According to SCAN+rVV10, a neutral copper-on-gold antisite (site 3 of 3) in Ca6Au5Cu (space group C2/m) (36-atom cell) has a density of states within about 0.4 eV of the Fermi level of 0.623 states/eV per atom.

According to AM05, Mg2Cd2S3Se (space group P4/mmm) has a density of states within about 0.4 eV of the Fermi level of 0.095 states/eV per atom, a shear modulus (Hill average) of 43.46 GPa, a Young's modulus (Hill average) of 109.2 GPa, an elastic constant C11 of 142.0 GPa, an elastic constant C12 of 40.09 GPa and an elastic constant C13 of 40.57 GPa.

According to v2-sregTM, a tellurium dopant on an iodine site in La5Sn3I (space group P63/mcm) (1 in 4) has a density of states within about 0.4 eV of the Fermi level of 0.817 states/eV per atom.

At the r2SCAN level, a neutral niobium-on-gallium antisite in Nb2GaC (space group R-3m) (28-atom cell) shows a density of states within about 0.4 eV of the Fermi level of 0.407 states/eV per atom.